{"compound": "monoclinic HfO₂", "space_group": "P2₁/c, monoclinic", "system": "ruthenium-for-hafnium substitution (Ru_{Hf}), μ_tot(q = -2) = 0 μB, μ_tot(q = -3) = 1 μB", "method": "r²SCAN", "remark": "a lower electronic state was found; one charge is never the lowest (negative U); the host also self-traps holes; such energies were too low in their lab check", "vertical transition energy for radiative hole capture, initial charge state -3 [eV]": 1.78}
{"compound": "4H-SiC", "system": "interstitial iron (Feᵢ), μ_tot(q = 0) = 2 μB, μ_tot(q = -1) = 1 μB", "method": "DD-r2SCAN", "remark": "such values missed their lab check", "photon energy of vertical emission on electron capture at charge 0, if radiative [eV]": 0.27, "vertical excitation energy from the defect level to the CBM, initial charge state -1 [eV]": 1.13, "vertical transition energy for radiative hole capture, initial charge state -1 [eV]": 2.37, "vertical optical transition energy for hole ionization at q = 0 [eV]": 3.23}
{"compound": "c-Si", "system": "complex of substitutional zinc and substitutional boron (Zn_{Si}–B_{Si}), μ_tot(q = 0) = 1 μB, μ_tot(q = -1) = 0 μB", "method": "HISS", "remark": "the spin is unsure; such values missed their lab check", "photon energy of vertical emission on electron capture at charge 0, if radiative [eV]": 0.89, "vertical excitation energy from the defect level to the CBM, initial charge state -1 [eV]": 1.22, "vertical transition energy for radiative hole capture, initial charge state -1 [eV]": 0.19, "vertical optical transition energy for hole ionization at q = 0 [eV]": 0.53}
{"compound": "alpha-quartz SiO2", "space_group": "P3221", "system": "Hf on Si's site next to interstitial H, net spin 0 μB at charge +1 and 1 μB at charge 0", "method": "DD-r2SCAN", "remark": "one charge is never the lowest (negative U); such values missed their lab check", "photon energy of vertical emission on electron capture at charge +1, if radiative [eV]": 1.46, "vertical excitation energy from the defect level to the CBM, initial charge state 0 [eV]": 5.05, "vertical transition energy for radiative hole capture, initial charge state 0 [eV]": 5.53, "vertical optical transition energy for hole ionization at q = +1 [eV]": 9.12}
{"compound": "beta-Si3N4", "space_group": "P63/m", "system": "interstitial Fe, net spin 4 μB at charge +2 and 3 μB at charge +1", "method": "HISS", "remark": "such values missed their lab check", "photon energy of vertical emission on electron capture at charge +2, if radiative [eV]": 4.11, "vertical excitation energy from the defect level to the CBM, initial charge state +1 [eV]": 5.38, "vertical transition energy for radiative hole capture, initial charge state +1 [eV]": 1.24, "vertical optical transition energy for hole ionization at q = +2 [eV]": 2.52}
{"compound": "wurtzite GaN", "space_group": "P63mc", "system": "interstitial Pt, net spin 0 μB at charge +2 and 1 μB at charge +1", "method": "HSE", "remark": "such energies were too low in their lab check", "photon energy of vertical emission on electron capture at charge +2, if radiative [eV]": 1.75, "vertical optical transition energy for hole ionization at q = +2 [eV]": 1.46}